Simulation summary

Calculations on a short-circuited Pt(111)/wurtzite Al0.67Sc0.33N(0001)/Pt(111) capacitor (8 cation planes thick, ordered alloy with zigzag chains of the rarer cation, fcc Pt strained to fit the film, abrupt single-domain model, polarized from bottom to top, with one N moved from the film's outermost layer into the electrode at the bottom interface, one per 55 Å², neutral cell, planes counted from the interface that the polarization points away from) with r2SCAN+rVV10 (remark: not checked against measurements; an electrode reconstructed) yield a LDOS at E_F (cation plane 1) of 0.020 per eV per cation, a LDOS at E_F (cation plane 2) of 0.0028 per eV per cation, a LDOS at E_F (cation plane 3) of 0.00034 per eV per cation, a LDOS at E_F (cation plane 4) of 8.3e-05 per eV per cation, a LDOS at E_F (cation plane 5) of 0.00032 per eV per cation and a LDOS at E_F (cation plane 6) of 0.00080 per eV per cation.
Calculations on a shorted capacitor of tetragonal (P42/nmc) ZrO2 (100) between Ir(110) electrodes (8 cation planes thick, clamped to the polar phase's lattice, pseudocubic indices, fourfold axis in the plane along the polar phase's long axis, fcc Ir strained to fit the film, abrupt single-domain model, planes counted from an interface, mean of both sides) with r2SCAN+rVV10 (remark: not checked against measurements) yield a LDOS at E_F (cation plane 1) of 0.0665 per eV per cation, a LDOS at E_F (cation plane 2) of 0.00315 per eV per cation, a LDOS at E_F (cation plane 3) of 0.000255 per eV per cation and a LDOS at E_F (cation plane 4) of 2.1e-05 per eV per cation.
With r2SCAN+rVV10, we obtain for (0001)-oriented wurtzite ZnO between short-circuited (110)-oriented MoSi2 electrodes (8 cation planes thick, tetragonal MoSi2 strained to fit the film, abrupt single-domain model, planes counted from the interface that the polarization points away from) (remark: not checked against measurements; the electrode is strained by up to 5.6%) a LDOS at E_F (cation plane 1) of 0.027 per eV per cation, a LDOS at E_F (cation plane 2) of 0.012 per eV per cation, a LDOS at E_F (cation plane 3) of 0.0064 per eV per cation, a LDOS at E_F (cation plane 4) of 0.0031 per eV per cation, a LDOS at E_F (cation plane 5) of 0.0016 per eV per cation and a LDOS at E_F (cation plane 6) of 0.0019 per eV per cation.
With r2SCAN+rVV10, we obtain for a short-circuited TiN(111)/Hf0.5Zr0.5O2(001)/TiN(111) capacitor with a polar Pca2_1 film and Ti-terminated electrodes (8 cation planes thick, ordered alloy, rock-salt TiN strained to fit the film, abrupt single-domain model, polarization counted from cubic fluorite, with 1/2 O added and 1/2 H added for each outermost cation at its top interface, polarized away from the top interface, planes counted from the interface that the polarization points away from) (remark: not checked against measurements; the film became distorted at an interface) a LDOS at E_F (cation plane 1) of 0.046 per eV per cation, a LDOS at E_F (cation plane 2) of 0.0052 per eV per cation, a LDOS at E_F (cation plane 3) of 0.00064 per eV per cation, a LDOS at E_F (cation plane 4) of 0.00034 per eV per cation, a LDOS at E_F (cation plane 5) of 0.0019 per eV per cation and a LDOS at E_F (cation plane 6) of 0.020 per eV per cation.